First-principles data

- Al1 Mg1 Th1 (space group I4/mmm, No. 139): r2SCAN theoretical density 6.20 g cm⁻³, decomposition energy (negative if stable) 27 meV per atom, atomisation energy per atom 3.97 eV per atom, Fermi-level density of states 0.54 per eV per atom